First-principles data

Formula, Space group, Case, Theory, Remark, Result
monoclinic Al1 K1 S2(001), "C2/c, monoclinic", 5.1 Å thin film, MS-PBEl, doubtful: it includes the strain energy of another functional's geometry, specific surface energy 0.27 J m-2
zircon-type EuCrO4(100), -, 7.3 Å thin film, GGA-PBEsol, -, magnetization M 1.17 μB/atom
tetragonal In1 Ru4 Sc5(110), "P4/mmm, tetragonal", 6.8 Å thin film, GGA-PBEsol, -, specific surface energy 1.94 J m-2
Ti5Mo5Ge3Si3, Cm, "Hf substituting for Ti (next to 2 Ge, 2 Mo, 3 Si and 4 Ti), 1 in 10", r²SCAN, -, a-axis length 9.127 Å; cell parameter along the b axis 9.102 Å; c-axis length 7.387 Å; average nearest-neighbor distance at the 11-coordinate dopant site 2.863 Å; ΔV_atom/V_atom 0.920 %
Br6 Cr1 Mg1 Rb1, -, "(11-20) surface slab, thickness ≈ 10 Å, Cl substituted for the outermost Br", HSE, -, ionization potential (IP) 7.53 eV
BaIr, R-3m, "(11-20) surface, 4.4 Å film", GGA-PBEsol, doubtful, magnetization M 0.00 μB/atom
monoclinic Ba2 F1 N2(010), "C2/c, monoclinic", 6.2 Å thin film, r²SCAN, -, work function Φ 1.45 eV
orthorhombic Ga3 Sr2, "Fdd2, orthorhombic", "Al_Ga (10-fold site), on 1 of 18 sublattice sites", HSE, -, electronic DOS in a window of about ±0.4 eV centered on the Fermi energy 0.416 states/eV per atom
rhombohedral Cu1 Gd1 O2, "R-3m, rhombohedral", -, rigid-ion Morse (force field), doubtful: it relaxed to a cell whose proportions differ from the given one's by over 8%, volume 15.8 Å³ per atom
tetragonal Ca1 Pd5 Si2 Y1, "P4/mmm, tetragonal", "Pd_i×, 36-site supercell, all Δμ = 0 relative to the elemental phases", HSE, doubtful: it includes the strain energy of another functional's geometry, ΔEf 1.43 eV
211 MAX phase V2AlC, -, "S_C, on 1 of 8 sublattice sites", r²SCAN, -, electronic DOS in a window of about ±0.4 eV centered on the Fermi energy 0.580 states/eV per atom
TiS2, I41/amd, "Al substituting for Ti, 1 in 8", r²SCAN, -, a-axis length 6.927 Å; c-axis length 9.825 Å; average nearest-neighbor distance at the 6-coordinate dopant site 2.419 Å; ΔV_atom/V_atom -0.147 %
monoclinic double perovskite Sr2ScNbO6(010), -, 5.7 Å thin film, HSE, -, ionization potential (IP) 5.80 eV
orthorhombic As4 Mg1 Si2 Zn1, "Ama2, orthorhombic", -, r²SCAN, -, volume 22.8 Å³ per atom
orthorhombic Co5 Mn6 Ni1, "Immm, orthorhombic", -, HSE, -, calculated E_gap 0.00 eV
tetragonal Ba1 Ca2 Mg1, "P4/mmm, tetragonal", -, r²SCAN, -, volume 42.5 Å³ per atom